Computed values

Calculations on LaCu2Ni3 (P6/mmm) with optB86b-vdW yield a density of states within about 0.2 eV of the Fermi level of 0.575 states/eV per atom.

Calculations on Sn2Pb5Si (P3m1) with DFT-PBEsol yield a density of states within about 0.2 eV of the Fermi level of 0.296 states/eV per atom, a shear modulus (Hill average) of 11.40 GPa, a Young's modulus (Hill average) of 30.88 GPa, an elastic constant C11 of 50.00 GPa, an elastic constant C12 of 28.20 GPa and an elastic constant C13 of 25.18 GPa.

With DFT (r2SCAN), we obtain for TiWMoSi6 (Fmm2) a density of states within about 0.2 eV of the Fermi level of 0.297 states/eV per atom.

With DFT (LDA), we obtain for TaWMo2N4 (P-3m1) (under an applied pressure of 6 GPa) a density of states within about 0.2 eV of the Fermi level of 0.321 states/eV per atom.

Calculations on Mg3Au4Sn (Im-3m) with OFR2 yield a density of states within about 0.2 eV of the Fermi level of 0.304 states/eV per atom.

With SCAN, we obtain for BaAu2Sn2 (I4/mmm) (+1.5% shear strain between [110] and [001]) a density of states within about 0.2 eV of the Fermi level of 0.423 states/eV per atom.

With MS1, we obtain for Y3Te2Se (P-3m1) a density of states within about 0.2 eV of the Fermi level of 0.621 states/eV per atom.

Calculations on MnFe2Ni (R-3m) with DFT (r2SCAN) yield a density of states within about 0.2 eV of the Fermi level of 0.771 states/eV per atom, a mean Fermi velocity of 3.276 10⁵ m/s, a spin polarisation near the Fermi level of -57.60 % and a largest spin moment on one atom of 3.457 μB.

With MS-B86bl, we obtain for Ti7Mo (P4/mmm) a density of states within about 0.2 eV of the Fermi level of 1.899 states/eV per atom.

With LAK, we obtain for IrCu3 (P6_3/mmc) a density of states within about 0.2 eV of the Fermi level of 0.908 states/eV per atom.

Calculations on SrAu4Ag (F-43m) with optB88-vdW (remark: doubtful) yield a density of states within about 0.2 eV of the Fermi level of 0.404 states/eV per atom.

With vdW-DF-cx, we obtain for Sc3Li2Zn (P4/mmm) a density of states within about 0.2 eV of the Fermi level of 1.249 states/eV per atom.

With hybrid DFT (HSE06), we obtain for Ti4Si3Pt (Cmmm) a density of states within about 0.2 eV of the Fermi level of 0.406 states/eV per atom.

Calculations on YMn2GeSi (I4mm) with DFT-PBEsol yield a density of states within about 0.2 eV of the Fermi level of 0.571 states/eV per atom, a spin polarisation near the Fermi level of -17.41 % and a largest spin moment on one atom of 1.862 μB.

Calculations on AgIn2BiS2 (I-4m2) with hybrid DFT (HSE06) yield a density of states within about 0.2 eV of the Fermi level of 0.093 states/eV per atom.

Calculations on TiSn2Se6 (C2/m) with OFR2 yield a density of states within about 0.2 eV of the Fermi level of 0.165 states/eV per atom.